Task: estimate the HSE06 result for a sheet of monoclinic CdZnP2S6 (C2, monoclinic) (number of layers: 1).
Answer: electron affinity 3.47 eV

Q: What does r²SCAN+rVV10 give for rhombohedral GeSb2STe3 (R3m, rhombohedral) (remark: doubtful: it includes the strain energy of another functional's geometry)?
A: The formation energy from the elements is -0.12 eV per atom.

Q: What does r²SCAN give for neutral antisite N on the P sublattice in cubic Ga4PN3 (P-43m, cubic) (64 atoms per supercell)?
A: The average outward breathing displacement of the defect's nearest neighbours is -0.239 Å and the maximum host-atom displacement Δr_max is 0.239 Å.

Task: estimate the PBE result for substitutional Te on the I site (site 1 of 2) in triclinic Sc8P3I3 (P-1, triclinic) (on 1 of 6 sublattice sites).
Answer: lattice parameter a 3.780 Å, lattice constant b 7.027 Å, length of lattice vector c 12.88 Å, doped-site bond distance d_avg, averaged over the 6 nearest neighbours 2.825 Å and change in average atomic volume -0.094 %

Task: estimate the LDA result for a neutral missing S atom (site 3 of 6) in trigonal cadmium zinc sulfide (Cd5ZnS6) (P3m1, trigonal) (48-atom simulation cell, with respect to the elemental phases) (remark: doubtful: it includes the strain energy of another functional's geometry).
Answer: defect formation enthalpy ΔH_f 3.73 eV

Q: What does LDA give for a (001) film of W2Re intermetallic (~13 Å thick ({110} of the parent cubic lattice), outermost W replaced by Mo)?
A: The density of states at the Fermi level is 0.965 states/eV per atom.

Q: What does LDA give for a sheet of hexagonal tungsten disulfide (P63/mmc, hexagonal) (4-layer)?
A: The conduction-band effective mass is 0.54 m₀.

Q: What does r²SCAN+rVV10 give for substitutional O on the F site in rhombohedral Mn2NF (R-3m, rhombohedral) (on 1 of 7 sublattice sites) (remark: not the ground state; doubtful)?
A: The substitution energy E_sub is -0.30 eV.

Task: estimate the WC result for the (001) surface of tetragonal Ti3CN2 (I4/mmm, tetragonal) (d_slab = 19.1 Å).
Answer: DOS within ~0.2 eV of E_F 0.345 states/eV per atom

Task: estimate the vdW-DF result for a neutral lattice vacancy in 3R graphite (carbon) ((0001) biaxial strain ε = -0.75%, 32-atom cell, relative to the pure elements) (remark: doubtful: it includes the strain energy of another functional's geometry).
Answer: defect formation enthalpy ΔH_f 7.55 eV
Experiment gives C (graphite, P63/mmc) a vacancy formation energy of 7 eV.

Task: estimate the r²SCAN+D3(BJ)-ATM result for a sheet of monoclinic ordered HfTe1.5S1.5 (Pm, monoclinic) (3-layer) (remark: doubtful).
Answer: DOS within ~0.2 eV of E_F 0.141 states/eV per atom

Q: What does PBEsol give for a sheet of arsenic triselenide?
A: The IP is 5.21 eV.